orthorhombic Ti3Sn in Pmmn, no. 59 / DFT (r2SCAN) / maximum integrated spin magnetization within an atomic sphere: 0.90 μ_B / total energy of the lowest non-AM ordering minus that of the lowest AM ordering: -14 meV per magnetic atom
tetragonal Sc2MoFe5B2 in P4/mbm, no. 127 / DFT (r2SCAN) / maximum integrated spin magnetization within an atomic sphere: 2.32 μ_B / total energy of the lowest non-AM ordering minus that of the lowest AM ordering: -55 meV per magnetic atom
Ti5VIr2 in P-4m2 / DFT (r2SCAN) / maximum integrated spin magnetization within an atomic sphere: 0.73 μ_B / total energy of the lowest non-AM ordering minus that of the lowest AM ordering: -18 meV per magnetic atom
tetragonal Mg2Co2Si in P4/mbm, no. 127 / DFT (r2SCAN) / maximum integrated spin magnetization within an atomic sphere: 1.03 μ_B / total energy of the lowest non-AM ordering minus that of the lowest AM ordering: -14 meV per magnetic atom
orthorhombic CsCe2CuTeSe3 in Cmcm, no. 63 / r²SCAN+rVV10 / maximum integrated spin magnetization within an atomic sphere: 1.02 μ_B / total energy of the lowest non-AM ordering minus that of the lowest AM ordering: -1.0 meV per magnetic atom
RaCuSi2O6 in I4/mmm / r²SCAN+U / maximum integrated spin magnetization within an atomic sphere: 0.70 μ_B
tetragonal Ba2V2OSe2F2 in I4/mmm, no. 139 / DFT (r2SCAN) / maximum integrated spin magnetization within an atomic sphere: 2.03 μ_B / avg. spin splitting (VBM − 1 eV to VBM): 0.378 eV / average spin splitting within 1 eV above the conduction band minimum: 0.16 eV / total energy of the lowest non-AM ordering minus that of the lowest AM ordering: 0.0 meV per magnetic atom
K2NiTiS4 in C2/c / r²SCAN+rVV10 / maximum integrated spin magnetization within an atomic sphere: 1.29 μ_B
orthorhombic V(CN2)F in Cmcm, no. 63 / r²SCAN+rVV10 / maximum integrated spin magnetization within an atomic sphere: 1.50 μ_B
tetragonal Ra2MnZn2As2O2 in I4/mmm, no. 139 / DFT (r2SCAN) / maximum integrated spin magnetization within an atomic sphere: 4.03 μ_B
tetragonal Ca2MnTiO6 in I4/m, no. 87 / r²SCAN+U / maximum integrated spin magnetization within an atomic sphere: 2.53 μ_B
C14H10CoN8O2 in C2/m / r²SCAN+rVV10 / maximum integrated spin magnetization within an atomic sphere: 2.57 μ_B